Crystal & Symmetry & System & observed & Functional & Remark & Result \\
\hline
molybdenum ditelluride & - & 2D sheet, bilayer, one layer rotated by 180°, Te at the hollow site & - & rev-vdW-DF2 & - & EA 4.01 eV \\
ZrNbN2 & P-6m2 & - & - & DFT-PBEsol & - & theoretical E_gap 0.00 eV \\
CoNiAg2Cu4 & P4/nmm & superlattice period 2 + 2 & - & SevenNet-0 (machine-learned potential) & - & formation enthalpy 0.21 eV per atom \\
MoTeSe & P63mc & - & - & DFT (LDA) & - & formation enthalpy -0.49 eV per atom \\
ZnMnSeS & P3m1 & 2 + 2 superlattice & - & hybrid DFT (HSE06) & - & theoretical E_gap 1.72 eV \\
B27 titanium monosilicide & - & - & formation enthalpy = -159 kJ/mol, or -0.824 eV/atom & PET-OMat-S (machine-learned potential) & - & formation enthalpy -0.77 eV per atom \\
Mg2Cu2SnSb & Pmn21 & superlattice period 2 + 2 & - & DFT-PBEsol & - & theoretical E_gap 0.00 eV \\
K4Cl2IBr & P2/c & superlattice period 2 + 2 & - & MACE-MPA-0 (machine-learned potential) & - & atomic volume 37.0 Å3/atom \\
ZrTiNb2Si4 & Pmmm & 1 + 1 superlattice & - & DFT-PBEsol & - & N(E) within ~0.4 eV of EF 0.507 states/eV per atom \\
Ge2SbBiSe5 & - & 2D sheet & - & rev-vdW-DF2 & doubtful & EA 4.91 eV \\
In2Te3 & - & sheet & - & rVV10 & - & theoretical E_gap 0.00 eV \\
SnPbZrRuO6 & R3m & 2 + 2 superlattice & - & MACE-MPA-0 (machine-learned potential) & - & formation enthalpy -1.82 eV per atom \\